DFT results

* Cu$_8$Ge$_2$As (space group Immm): DFT-r2SCAN d$_{NN}$(Cu–Ge) 2.46 Å, d$_{NN}$(Cu–As) 2.48 Å, Cu–Cu nearest-neighbor distance 2.52 Å
* Ni$_3$Ga$_7$ (space group Im-3m): DFT-r2SCAN d$_{NN}$(Ni–Ga) 2.44 Å
* Hf4Rh7Sn6 (space group Im-3m): DFT-r2SCAN d$_{NN}$(Rh–Sn) 2.65 Å, d$_{NN}$(Hf–Rh) 3.01 Å
* La$_2$Ni$_3$Ga$_6$ (space group P-62m): DFT-r2SCAN d$_{NN}$(Ni–Ga) 2.40 Å, d$_{NN}$(La–Ga) 3.15 Å
* Sc$_4$AuPSe$_2$ (space group P2/m): DFT-r2SCAN d$_{NN}$(Sc–P) 2.65 Å, d$_{NN}$(Sc–Se) 2.72 Å, d$_{NN}$(Sc–Au) 2.73 Å
* BaTlInAs2 (space group C2/m): r2SCAN+rVV10 d$_{NN}$(In–As) 2.69 Å, d$_{NN}$(Tl–As) 2.95 Å, d$_{NN}$(Ba–As) 3.31 Å
* RbMg$_4$As$_2$P (space group P4/mmm): r2SCAN+rVV10 d$_{NN}$(Mg–As) 2.59 Å, d$_{NN}$(Mg–P) 2.73 Å, d$_{NN}$(Rb–As) 3.80 Å
* Rb$_2$YP$_2$S$_7$ (space group C2): r2SCAN+rVV10 d$_{NN}$(P–S) 1.99 Å, d$_{NN}$(Y–S) 2.78 Å, d$_{NN}$(Rb–S) 3.32 Å
* HfMnGa (space group Amm2): DFT-r2SCAN Mn–Mn nearest-neighbor distance 2.49 Å, d$_{NN}$(Mn–Ga) 2.50 Å, d$_{NN}$(Hf–Mn) 2.88 Å, d$_{NN}$(Hf–Ga) 2.92 Å
* FrNiP$_3$O$_9$ (space group R32): r2SCAN+U d$_{NN}$(P–O) 1.48 Å, d$_{NN}$(Ni–O) 2.05 Å, d$_{NN}$(Fr–O) 3.08 Å
* LaAgAu (space group Pmma): DFT-r2SCAN Ag–Ag nearest-neighbor distance 2.71 Å, d$_{NN}$(Ag–Au) 2.76 Å, d$_{NN}$(La–Au) 3.24 Å
* Cs$_2$AgI$_5$ (space group Fmmm): r2SCAN+rVV10 d$_{NN}$(Ag–I) 2.65 Å, I–I nearest-neighbor distance 2.98 Å, d$_{NN}$(Cs–I) 3.86 Å
* Hf$_6$PtSb$_2$ (space group P-62m): DFT-r2SCAN d$_{NN}$(Hf–Pt) 2.67 Å, d$_{NN}$(Hf–Sb) 2.96 Å
* C26H30N8O6S2 (space group P-1): r2SCAN+rVV10 d$_{NN}$(H–N) 1.01 Å, d$_{NN}$(C–H) 1.08 Å, N–N nearest-neighbor distance 1.26 Å, d$_{NN}$(C–N) 1.33 Å, C–C nearest-neighbor distance 1.38 Å, d$_{NN}$(O–S) 1.47 Å
* ZrMnCu$_4$ (space group F-43m): DFT-r2SCAN Cu–Cu nearest-neighbor distance 2.44 Å, d$_{NN}$(Mn–Cu) 2.87 Å, d$_{NN}$(Zr–Cu) 2.87 Å
* Cu$_3$RuO$_6$ (space group R-3): DFT-r2SCAN d$_{NN}$(Cu–O) 1.89 Å, d$_{NN}$(Ru–O) 1.95 Å